Computed values

We ran SOGGA11 on Hf4Zn2In5 (space group P2/m) and found that its theoretical electronic band gap is 0.00 eV.
When Al4P2AsSb (space group P3m1) is calculated with r2SCAN+rVV10, the CBM effective mass is 0.37 m_0.